crystal; symmetry; functional; result
Ba3Sr7Ga4; C2/m; r2SCAN; second-order elastic constant C46 0.5 GPa
Hf2NbPd; P4/mmm; r2SCAN; ρλ figure of merit along the worst transport axis 15.4 ×10⁻¹⁶ Ω m²
C16H19OP; Pc; r2SCAN+rVV10 shifted to the HSE06 gap; "real part of the refractive index at 589 nm with the electric field 7° off the a axis 1.70; refractive index at 589 nm for light polarized nearly perpendicular to the ab plane 1.80; n (E ∥ b, λ = 589 nm) 1.82"
Ba2Zn3; R-3m; r2SCAN; volume 33.5 Å³ per atom
SrDyAl3O7; Cmm2; r2SCAN shifted to the HSE06 gap; "refractive index extrapolated to infinite wavelength 1.71; optical dielectric constant 2.93; n(589 nm) 1.73; long-wavelength Δn 0.024; double refraction for 589 nm light 0.025; reciprocal dispersive power 57"
Zr3Pd3Zn2Al; Amm2; r2SCAN; "Zn-site V_zz -1.56 ×10²¹ V/m²; EFG asymmetry parameter η at the Zn site 0.86; modulus of the zinc nuclear quadrupole coupling e²Qq/h 4.61 MHz; highest zero-field quadrupole resonance frequency of the Zn nuclei 1.25 MHz; Al-site V_zz -0.60 ×10²¹ V/m²; EFG asymmetry parameter η at the Al site 0.76"
Rb2PbIBr6; P-1; r2SCAN+rVV10; volume 36.1 Å³ per atom
FePd2Ag; P4/mmm; r2SCAN; "3d-projected electron count per Fe site in the occupied bands 6.4; Fe 3d-band center vs. E_F (occupied states) -3.86 eV; 4d-projected electron count per Pd site in the occupied bands 9.4; Pd 4d-band center vs. E_F (occupied states) -3.02 eV; 4d-projected electron count per Ag site in the occupied bands 9.9; Ag 4d-band center vs. E_F (occupied states) -4.38 eV"